a learned potential, on a structure that the potential relaxed and DFT didn't predicts that AlB4SSc2 [P-6m2] has a volume by a learned potential, on a structure that it relaxed and DFT didn't of 10.96 Å³ per atom, a formation energy by a learned potential, on a structure that it relaxed and DFT didn't of -0.792 eV per atom and an energy above rivals by a learned potential, on a structure that it relaxed and DFT didn't of 167 meV per atom.

a learned potential, on a structure that the potential relaxed and DFT didn't predicts that Sc2Zr6N7H [Fm-3m] has a volume by a learned potential, on a structure that it relaxed and DFT didn't of 11.68 Å³ per atom, a formation energy by a learned potential, on a structure that it relaxed and DFT didn't of -1.784 eV per atom and an energy above rivals by a learned potential, on a structure that it relaxed and DFT didn't of 33 meV per atom.

a learned potential, on a structure that the potential relaxed and DFT didn't gives Bi2Hg2TaO4F4 [P21/c] a volume by a learned potential, on a structure that it relaxed and DFT didn't of 14.78 Å³ per atom, a formation energy by a learned potential, on a structure that it relaxed and DFT didn't of -1.968 eV per atom and an energy above rivals by a learned potential, on a structure that it relaxed and DFT didn't of 63 meV per atom.